Simulation summary

At the r²SCAN level, MgFe2Al9 (P6/mmm) shows a ⟨V_Bader⟩(Mg) of 9.3 Å³, a ⟨V_Bader⟩(Fe) of 29.9 Å³ and a ⟨V_Bader⟩(Al) of 13.6 Å³. At the r²SCAN level, BaSbS2F (P4/nmm) shows an electron effective mass of 0.18 m_e. At the r2SCAN+U shifted to the HSE06 gap level, FrMnF3 (Pm-3m) shows a photon energy at which the direct absorption coefficient reaches 10 μm⁻¹ of 7.79 eV, an absorption coefficient at 589 nm from direct transitions of 0.00 per μm and an ideal solar cell efficiency for a 0.5 μm thick absorber with direct absorption only of 0.0 %. At the r²SCAN level, Au3SiBi (Imma) shows a formation energy of 0.03 eV atom⁻¹. According to r2SCAN+rVV10, Rb2Te2Se3 (C2/m) has a real part ε1 of the complex permittivity for 633 nm light of 2.6 and an Im(ε) at 633 nm of 6.2. At the r2SCAN shifted to the HSE06 gap level, CuInHfSe2S (Cmcm) shows a refractive index n along [100] at λ = 589 nm of 3.65, a refractive index for 589 nm light polarised parallel to the b-axis of 3.53 and a refractive index nc at 589 nm of 4.09. At the r2SCAN+U level, Rb2CeInBr6 (P21/c) shows a ⟨V_Bader⟩(Rb) of 30.6 Å³, a ⟨V_Bader⟩(Ce) of 21.1 Å³, a ⟨V_Bader⟩(In) of 31.9 Å³ and a ⟨V_Bader⟩(Br) of 45.3 Å³. At the r²SCAN level, Zr5Sn2Ge2 (Cmce) shows a g(EF) of 0.62 per eV per atom.